Task: estimate the DFT (PBE) result for HgHfO<sub>3</sub> [R-3c] (compare: mixture).
Answer: volume per atom (PBE) 13.42 Å³ per atom and PBE formation energy -2.115 eV/atom

Q: What does DFT (PBE) give for Hg<sub>4</sub>SeS<sub>3</sub> [Pm] (compare: mixture)?
A: The volume per atom (PBE) is 29.74 Å³ per atom and the PBE formation energy is -0.146 eV/atom.

Q: What does DFT (PBE) give for Heusler ScPt<sub>2</sub>Al (compare: mixture)?
A: The volume per atom (PBE) is 16.34 Å³ per atom and the PBE formation energy is -1.108 eV/atom.

Task: estimate the DFT (PBE) result for PbLuO<sub>2</sub>F [Pnma] (compare: mixture).
Answer: volume per atom (PBE) 17.15 Å³ per atom and PBE formation energy -2.675 eV/atom

Q: What does DFT (PBE) give for ZrTi2Si6 [Cmcm] (compare: mixture)?
A: The volume per atom (PBE) is 15.20 Å³ per atom and the PBE formation energy is -0.585 eV/atom.

Q: What does DFT (PBE) give for IrSbTe [P2<sub>1</sub>3] (compare: elements)?
A: The volume per atom (PBE) is 22.73 Å³ per atom and the PBE formation energy is -0.389 eV/atom.

Task: estimate the DFT (PBE) result for PdSnF<sub>8</sub> [Imm2] (compare: mixture).
Answer: volume per atom (PBE) 14.14 Å³ per atom and PBE formation energy -1.734 eV/atom

Task: estimate the DFT (PBE) result for Sr<sub>2</sub>PdGe<sub>2</sub>O<sub>7</sub> [C2/c] (compare: mixture).
Answer: volume per atom (PBE) 14.93 Å³ per atom and PBE formation energy -1.953 eV/atom

Q: What does DFT (PBE) give for AlOF [Pmmn] (compare: mixture)?
A: The volume per atom (PBE) is 11.65 Å³ per atom and the PBE formation energy is -3.177 eV/atom.

Task: estimate the DFT (PBE) result for Ba<sub>2</sub>Pt<sub>3</sub>O<sub>8</sub> [C2/m] (compare: mixture).
Answer: volume per atom (PBE) 15.73 Å³ per atom and PBE formation energy -1.289 eV/atom

Q: What does DFT (PBE) give for CaPb3Se4 [Pm-3m] (compare: mixture)?
A: The volume per atom (PBE) is 29.26 Å³ per atom and the PBE formation energy is -0.922 eV/atom.

Task: estimate the DFT (PBE) result for Y<sub>3</sub>Ag<sub>3</sub>Sn<sub>2</sub>Se<sub>8</sub> [R-3m] (compare: mixture).
Answer: volume per atom (PBE) 25.33 Å³ per atom and PBE formation energy -0.987 eV/atom

Q: What does DFT (PBE) give for Ni3SiSe [P21/m] (compare: mixture)?
A: The volume per atom (PBE) is 14.52 Å³ per atom, the PBE formation energy is -0.410 eV/atom and the highest PBE-calculated magnetic moment on any atom is 0.00 μB.

Task: estimate the DFT (PBE) result for Fr<sub>2</sub>GeRnF<sub>6</sub> [I4/mmm] (compare: mixture).
Answer: volume per atom (PBE) 26.30 Å³ per atom and PBE formation energy -2.411 eV/atom

Task: estimate the DFT (PBE) result for ScCuGe [P-62m] (compare: elements).
Answer: volume per atom (PBE) 16.41 Å³ per atom and PBE formation energy -0.662 eV/atom

Q: What does DFT (PBE) give for BiCuSeCl<sub>2</sub> [Pnma] (compare: mixture)?
A: The volume per atom (PBE) is 24.62 Å³ per atom and the PBE formation energy is -0.590 eV/atom.

Task: estimate the DFT (PBE) result for KNi<sub>2</sub>S<sub>3</sub> [R-3m] (compare: mixture).
Answer: volume per atom (PBE) 20.99 Å³ per atom and PBE formation energy -0.624 eV/atom

Task: estimate the DFT (PBE) result for Cs2RbCaF5 [Pmm2] (compare: mixture).
Answer: volume per atom (PBE) 23.36 Å³ per atom and PBE formation energy -3.082 eV/atom

Task: estimate the DFT (PBE) result for LaOsI [P-3m1] (compare: mixture).
Answer: volume per atom (PBE) 34.77 Å³ per atom and PBE formation energy -0.804 eV/atom

Q: What does DFT (PBE) give for BaAuO<sub>2</sub>Br [Ama2] (compare: mixture)?
A: The volume per atom (PBE) is 22.83 Å³ per atom and the PBE formation energy is -1.214 eV/atom.

Task: estimate the DFT (PBE) result for SiB<sub>6</sub>O<sub>11</sub> [C2] (compare: mixture).
Answer: volume per atom (PBE) 23.74 Å³ per atom and PBE formation energy -2.449 eV/atom

Task: estimate the DFT (PBE) result for Na3BiCdO5 [P-1] (compare: mixture).
Answer: volume per atom (PBE) 13.59 Å³ per atom and PBE formation energy -1.316 eV/atom

Task: estimate the DFT (PBE) result for Cs<sub>2</sub>Ce(PO<sub>4</sub>)<sub>2</sub> [P-3m1] (compare: mixture).
Answer: volume per atom (PBE) 21.01 Å³ per atom and PBE formation energy -2.578 eV/atom

Q: What does DFT (PBE) give for Au<sub>3</sub>AsSe<sub>3</sub> [R3c] (compare: mixture)?
A: The volume per atom (PBE) is 25.14 Å³ per atom and the PBE formation energy is -0.067 eV/atom.